Calculated properties

According to r²SCAN+rVV10, the etch step H2O2(g) → H2O (near the surface, with no covalent bond to it) + O (on a further Si and a further Si), with the surface's Si-Si parted (the first reaction of H2O2 near the Si-Ge back bond of (*Ge)2(*GeH)SiH) on H-terminated Si$_{0.5}$Ge$_{0.5}$(100)-(2×1) with one H per dimer atom (near the site: one Ge that starts bonded to Si at 2.39, Si at 2.40, Si at 2.44 and Ge at 2.45 Å, 1.22 nm² cell) (remark: one random arrangement of the alloy) has a TS bond distance of the O–O bond cleaved in the reaction of 1.74 Å and a TS imag. freq. (lower limit) of 409 cm-1. According to G0W0@ωB97X-D3(BJ)//ωB97X-D3(BJ), gaseous WI (name: tungsten monoiodide) (remark: not checked against measurements) has a binding energy of occupied level 7 counted down from the HOMO, degenerate levels counted once of 11.2 eV and a binding energy of occupied level 8 counted down from the HOMO, degenerate levels counted once of 20.3 eV. According to HSE06 hybrid DFT, a nearest-neighbor Mg$_{\mathrm{Si}}$–Li$_{\mathrm{i}}$ pair in α-quartz SiO$_{2}$ (charge 0, spin 1/2, about C1 symmetry, nucleus: O with 2 Si at 1.60 to 1.63 Å, 2.53 Å from the atom with the most spin) has a smallest-magnitude principal value of the ¹⁷O hyperfine tensor of 0.14 MHz, an oxygen-17 hyperfine interaction tensor eigenvalue with the middle absolute value of 0.39 MHz, a ¹⁷O principal hyperfine coupling constant (largest in magnitude) of -28.8 MHz and an A$_{iso}$^core(¹⁷O) of 7.72 MHz. According to HISS, a nearest-neighbor Ca$_{\mathrm{Hf}}$–F$_{\mathrm{i}}$ pair in monoclinic HfO$_{2}$ (net spin 1 μB at charge -2 and 0 μB at charge -3, in a metastable form at charge -2) (remark: one charge is never the lowest (negative U); the host also self-traps holes; from an extrapolated curve; such barriers missed their lab check, and real ones can be far lower) has a hole capture barrier E$_{b}$ (classical, CCD, initial charge state q = -3) of 0.10 eV. At the DD-r²SCAN level, a vacancy of O in cubic Sc2O3 in Ia-3 (net spin 0 μB at charge +2 and 1 μB at charge +1) shows a mass-weighted displacement ΔQ between charge states +2 and +1 of 2.02 amu^½ Å and a maximum displacement of any atom between the q = +2 and q = +1 geometries of 0.15 Å. According to ωB97M-V/SMD//B3LYP-D4, the aqueous cleavage of the Si-O bond of Si(OH)2-O in the ring Si(OH)2O(SiH2O)3 (a cluster model of SiO2) by two HF (3 further explicit waters, etchant at 1 mol/L, its parts already together, associative path) (remark: this method missed its lab check; in ωB97M-V/SMD it lies below a neighboring minimum, so is no barrier from that side) has a Gibbs energy ΔG of transition state 2 (transfer of hydrogen) relative to the infinitely separated reactants at 25 °C of 27.4 kJ mol⁻¹. According to PBEsol on r²SCAN+rVV10 geometries, perovskite BaTiO3 with 1 Bi for Ba and 1 K for Ba in 8 formula units (lowest arrangement found, stress-free, space group Cm, pseudocubic axes a ≤ b ≤ c) (remark: not checked against measurements; functionals give different space groups) has an average barium Born charge along a of 2.76 e, a mean barium dynamical effective charge along the b axis of 2.76 e, a ⟨Z*$_{cc}$⟩ of Ba of 2.92 e, an average potassium Born charge along a of 1.22 e, a mean potassium dynamical effective charge along the b axis of 1.22 e and a ⟨Z*$_{cc}$⟩ of K of 1.19 e. At the r²SCAN + one-dimensional multiphonon theory with HSE06 coupling level, Ca$_{\mathrm{Ga}}$ in beta-Ga$_{2}$O$_{3}$ in C2/m (on the Ga site with 6 O neighbours at a mean 2.00 Å, net spin 1 μB at charge 0 and 0 μB at charge -1) (remark: the host also self-traps holes; from an extrapolated curve; near or past the s-wave limit, so it only shows fast capture; such values missed their lab check badly, and real capture can be far faster) shows a direct non-radiative multiphonon capture cross-section for holes at room temperature, defect initially in charge state -1 of 1.1e-13 cm². According to optB88-vdW//rev-vdW-DF2, MoCl$_{5}$ on Al-precovered Mo(110) (14.3 Al/nm²) (1.12 nm² cell) (remark: the same calculation in rev-vdW-DF2 missed its lab check on clean surfaces; it may split as it lands) has a ΔE$_{ads}$ (negative for stable adsorption) of -4.25 eV. According to TASK, O-vacancy defect near the interface between SiO$_{2}$ and GaN(1$\bar{1}$00) (4.5 Å into the amorphous SiO2 from interface 1, at a site bonded to 2 Si) (remark: one site in one model; shallow levels aren't counted) has an equilibrium charge state with E$_{F}$ = E$_{VBM}$ of GaN of 2 e and a lowest-energy charge state with the Fermi level at the GaN CBM of 0.00 e. At the RPBE//r²SCAN+rVV10 level, palladium (111) surface, bare before adsorption, with 15.3 × 10¹⁴ Cl atoms/cm² adsorbed (0.79 nm² cell) (remark: a rebuilt layer, which a real surface needn't reach; its electronic state is in doubt; r2SCAN+rVV10 missed its lab check on level shifts; r2SCAN+rVV10's magnetism here may be an artefact) shows a work function Φ of 5.78 eV and a change in work function from the unmodified surface of 0.76 eV. According to rev-vdW-DF2, the reaction SiHCl3* → SiCl3* + H* on Ni/Si-terminated NiSi(111) precovered with 1.9 (EtCp) per nm² (1.54 nm² cell) (remark: this method missed its lab check on clean surfaces' barriers; the saddle is mainly another motion than the bond's breaking; the clean surface's cell may differ in width) has a transition-state destabilization relative to the clean surface, both energies referenced to the gas (positive = less stable) of -0.12 eV. At the optB88-vdW//rev-vdW-DF2 level, the decomposition of RuCl₄* to RuCl₃* + Cl* over aluminum-terminated RuAl(100) with preadsorbed hydrogen (16.7 atoms/nm²) (surface cell area 1.07 nm²) (remark: the same calculation in rev-vdW-DF2 missed its lab check on clean surfaces' barriers; the layer rearranges into a higher form than its reference, and a lower one may exist; it may split as it lands) shows an energy barrier for the surface reaction from the adsorbed initial state of 0.70 eV. According to r2SCAN meta-GGA, an O atom (bonded to 2 In and 1 Ga; 2.31 Å from the defect) at an O vacancy holding one H (charge -1; as H on metal; the missing O was bonded to 1 In, 2 Ga and 1 Zn; nearest metals Ga at 1.6 Å, Ga at 1.8 Å, Zn at 2.5 Å, In at 2.8 Å and Ga at 3.3 Å) in a-In–Ga–Zn–O with cation ratio In:Ga:Zn = 2:3:1 (remark: not checked against measurements; a learned potential made the glass; metals trap two of the electrons, and in HSE06 such forms are almost never as stable as charge +1; without the cell's charged background, about 0.2 eV higher per unit of positive charge; with the core hole its sign may differ) has a ΔE$_{B}$(O 1s, initial state) with respect to the pristine-film O average of 0.14 eV and an O 1s binding energy shift in the initial-state approximation, relative to the same atom without the defect of 0.17 eV. According to ωB97M-V//ωB97X-D3(BJ), the gas-phase dissociative electron attachment e⁻ + ScCl3(NMe3) → ScCl2(NMe3) + Cl⁻ (remark: not checked against measurements) has a 0 K thermochemical threshold energy of 1.77 eV. According to a collision-limit estimate on ωB97M(2)//PBE0-D3(BJ), the gas-phase reaction GaMe2(CF3) → GaMe(CF3) + Me (remark: not checked against measurements) has an upper limit of log10 k∞ (k∞ in s⁻¹) at 200 °C of -18.0, an upper limit of log10 k∞ (k∞ in s⁻¹) at 300 °C of -11.7 and an upper limit of log10 k∞ (k∞ in s⁻¹) at 400 °C of -7.2.